{"formula": "Cu/Cu(111), single adatom at an A-type step with alternating Cu and Ni edge atoms", "xc": "transition-state theory on PBEsol with r2SCAN+rVV10's prefactor", "remark": "the same calculation in r2SCAN+rVV10 missed its lab check on barriers; the added element's arrangement is assumed", "periphery-diffusion hopping rate per path along the foot of the step at 25 °C [s⁻¹]": 270000, "periphery-diffusion hopping rate per path along the foot of the step at 100 °C [s⁻¹]": 7.5e+06, "periphery-diffusion hopping rate per path along the foot of the step at 250 °C [s⁻¹]": 3.3e+08, "periphery-diffusion hopping rate per path along the foot of the step at 400 °C [s⁻¹]": 2.7e+09}
{"formula": "single Ru adatom at an Zn-decorated B step of Ru(0001) (triangular microfacet, Zn in every third edge site)", "xc": "transition-state theory on RPBE with PBEsol's prefactor", "remark": "the same calculation in r2SCAN+rVV10 missed its lab check on barriers; functionals disagree on its spin; the added element's arrangement is assumed", "periphery-diffusion hopping rate per path along the foot of the step at 25 °C [s⁻¹]": 0.0011, "periphery-diffusion hopping rate per path along the foot of the step at 100 °C [s⁻¹]": 1.2, "periphery-diffusion hopping rate per path along the foot of the step at 250 °C [s⁻¹]": 3600, "periphery-diffusion hopping rate per path along the foot of the step at 400 °C [s⁻¹]": 300000}
{"formula": "a single Rh adatom at an A step (with a square microfacet), with Al in every second site of its edge, of Rh(111)", "xc": "transition-state theory on r2SCAN+rVV10 with PBEsol's prefactor", "remark": "this method missed its lab check on barriers; the slab's magnetism may be an artefact; the added element's arrangement is assumed", "periphery-diffusion hopping rate per path along the foot of the step at 25 °C [s⁻¹]": 0.13, "periphery-diffusion hopping rate per path along the foot of the step at 100 °C [s⁻¹]": 71, "periphery-diffusion hopping rate per path along the foot of the step at 250 °C [s⁻¹]": 91000, "periphery-diffusion hopping rate per path along the foot of the step at 400 °C [s⁻¹]": 4.8e+06}
{"formula": "Ir/Ir(111), single adatom at an A-type step with alternating Ir and W edge atoms", "xc": "transition-state theory on PBEsol with r2SCAN+rVV10's prefactor", "remark": "the same calculation in r2SCAN+rVV10 missed its lab check on barriers; the added element's arrangement is assumed", "periphery-diffusion hopping rate per path along the foot of the step at 25 °C [s⁻¹]": 1.8e-14, "periphery-diffusion hopping rate per path along the foot of the step at 100 °C [s⁻¹]": 3.5e-09, "periphery-diffusion hopping rate per path along the foot of the step at 250 °C [s⁻¹]": 0.0039, "periphery-diffusion hopping rate per path along the foot of the step at 400 °C [s⁻¹]": 8.7}